diffusion of the pair of substitutional S and a vacancy on Ni sites along the coincidence interface of NiAl(110) with Ru(0001) (matched at 8:15 surface cells, rotated by 30°, Ru strained by -0.2% and -2.2%) was studied in DFT-PBEsol (remark: the same calculation in r2SCAN missed its lab check; an idealized interface; a path might leave an antisite behind; a lower path may exist), where its migration barrier (along [001]) equals 3.35 eV. Within r2SCAN on rescaled RPBE geometries, the bound vacancy–carbon pair in Co in P63/mmc, no. 194 (FM) (remark: not checked against measurements; this functional tends to overestimate metals' moments) is found to have a log10 of the vacancies per host atom needed to trap half of the C (100 °C) of -5.1, a log10 of the vacancies per host atom needed to trap half of the C (400 °C) of -3.3 and a log10 of the vacancies per host atom needed to trap half of the C (800 °C) of -2.4. The C(Si)-N(C) complex in 4H-SiC in P63mc, no. 186 (4H polytype, charge 0, spin 1/2, on the hexagonal site of C and the quasi-cubic site of Si, about Cs symmetry, nucleus: Si with 4 C at 1.88 to 1.94 Å, 3.05 Å from the atom with the most spin, mean of 2 alike) was studied in DD-PBE0 on HSE06 geometries (remark: the isotropic part lacks core polarization), where its isotropic ²⁹Si hyperfine coupling a equals -20.0 MHz and its axial ²⁹Si hyperfine coupling b (A∥ = a + 2b) equals -1.98 MHz. Within DFT-HSE06, the S(Si)-Se(Si) complex in diamond cubic Si in Fd-3m, no. 227 (ground-state configuration in each charge state) (remark: a charge isn't stable at this strain) is found to have a transition level above the valence band top at +2% biaxial strain in the (001) plane in the most favourable orientation (+1/0) of 0.815 eV. fluorine at an asymmetric Σ75 (3 -4 0)/(2 -11 10) grain boundary with a misorientation of 52.2° in CsCl-type NiAl (lowest arrangement found, 3.25 solute atoms per nm²) was studied in RPBE (remark: not checked against measurements; the solute changed the boundary's structure; counted from an added atom in the bulk, though it's lower there on a host's site; a lower structure may exist), where its segregation energy from an interstitial site in bulk NiAl (negative if bound) (mean per solute atom) equals -3.19 eV. Within DFT-HSE06, Br(O) in α-MoO3 in Pnma, no. 62 (Wyckoff position 4c, coordinated by 1 Mo at an average distance of 1.67 Å) is found to have a distance from the Br atom to its nearest neighbour, Mo (charge +1) of 2.28 Å, a displacement of the Br atom from the lattice site (charge +1) of 0.27 Å, a distance from the Br atom to its nearest neighbour, Mo (charge 0) of 2.34 Å and a displacement of the Br atom from the lattice site (charge 0) of 0.27 Å. An O atom (bonded to 3 In and 1 Zn; 3.71 Å from the defect) at an O vacancy (charge +2; the missing O was bonded to 1 In and 2 Zn; nearest metals Zn at 2.0 Å, Zn at 2.1 Å, In at 2.3 Å, Zn at 3.2 Å and In at 3.6 Å) in a-In-Zn-O (cation ratio In:Zn = 5:1) was studied in HSE06 on r2SCAN geometries (remark: such values missed their lab check; a learned potential made the glass), where its quadrupole coupling C_Q of ¹⁷O equals -2.39 MHz. the Mo(110)/wz-Al0.67Sc0.33N(0001)/Mo(110) heterostructure under short-circuit conditions (8 cation planes thick, ordered alloy with zigzag chains of the rarer cation, bcc Mo strained to fit the film, abrupt single-domain model, with Al in place of the metal of the electrode's first plane at its top interface, polarized away from the top interface) was studied in r2SCAN+rVV10 (remark: not checked against measurements; an electrode reconstructed), where its out-of-plane electric field in the film (negative if it opposes the polarization) equals 4.2 MV/cm. An O atom (bonded to 1 In, 1 Ga and 1 Zn; 3.01 Å from the defect) at an O vacancy with one H 3.1 Å away (charge -1; as H on metal; the missing O was bonded to 2 Ga and 1 Zn; the metals nearest to the vacant site are In at 1.8 Å, Zn at 2.1 Å, Ga at 2.7 Å, In at 3.0 Å and Ga at 3.1 Å) in amorphous mixed oxide of indium, gallium and zinc in the atomic proportions 1:1:2 was studied in DFT-r2SCAN (remark: not checked against measurements; a learned potential made the glass; it may ionize in a larger cell; metals trap two of the electrons, and in HSE06 such forms are almost never as stable as charge +1; without the cell's charged background, about 0.2 eV higher per unit of positive charge; with the core hole its sign may differ), where its initial-state O 1s binding-energy shift (relative to its element's mean in the defect-free film) equals -0.48 eV and its initial-state O 1s binding-energy shift (relative to the same atom without the defect) equals -0.18 eV. Within rev-vdW-DF2, adsorbed C on Si-precovered (13.4 nm⁻²) Ni-terminated δ-Ni2Si(100) (cell axes ordered b < a < c) (1.05 nm² surface supercell) is found to have a shortest bond from adsorbate C to surface Si of 1.79 Å. BH3/Ir(111) precovered with hfac at a density of 1.9 nm⁻² (1.61 nm² cell, hfac: hexafluoroacetylacetonate) was studied in r2SCAN+rVV10//rev-vdW-DF2 (remark: the same calculation in rev-vdW-DF2 missed its lab check on clean surfaces), where its adsorption energy (negative if bound) equals -3.14 eV. Within rev-vdW-DF2, MoO2Cl2 adsorbed on TiN(111), with a full layer of F in the places of the next N (coverage 1.08 per nm², intact) (remark: not checked against measurements; partly dissociated, with a bond stretched by over 18%; an idealized termination; at best metastable, as a reacted form is lower in r2SCAN+rVV10; a bond of the surface opens) is found to have an adsorption energy (negative if bound) of -0.13 eV. the product complex of the gas-phase abstraction Ni(tmeda)Cl2 + O → Ni(CH3N(CH3)CH2CHN(CH3)CH3)Cl2 + OH (triplet; tmeda: tetramethylethylenediamine) was studied in PW6B95-D3(BJ)//ωB97X-D3(BJ) (remark: not checked against measurements), where its enthalpy at 298 K relative to the separated reactants equals -293.5 kJ/mol. Within optB86b-vdW on r2SCAN geometries, Si on N's site in VN in P-6m2 (rich limits set by the pure elements or spontaneous vacancies, ignoring other compounds) (remark: not checked against measurements) is found to have a solution energy (V-rich, Si from bulk Si) of 4.02 eV and a solution energy (N-rich, Si from bulk Si) of 6.76 eV. Within ωB97M-V//r2SCAN+rVV10 with a CCSD(T) cluster correction, the reaction O-H* + SiH(NMe2)3 → O-SiH(NMe2)2* + HNMe2 (first ligand exchange) on Ge(100)-(2×1) with OH-Ge-Ge-H dimers, all oriented the same way along the row (surface cell area 1.28 nm²) (remark: r2SCAN+rVV10 missed its lab check on barriers) is found to have an activation barrier (from the adsorbed state) of 0.67 eV, a transition-state energy (relative to the separated reactants) of -0.20 eV, a reverse barrier (from the adsorbed products) of 1.04 eV and an overall barrier (largest rise from any state to a later one, desorption included) of 0.67 eV. The band of the antisymmetric deformation of CH3 bonded to two Rh (mixed with the umbrella of CH3 bonded to two Rh; the higher in wavenumber of 2 such; one mode per cell) at the reacting site after the step AlMe3 → AlMe2* + Me* on Rh(111) with no preadsorbed species (1.0 nm² supercell) was studied in r2SCAN+rVV10 (remark: the product may have lower forms), where its share of the named motion in the band equals 66 %.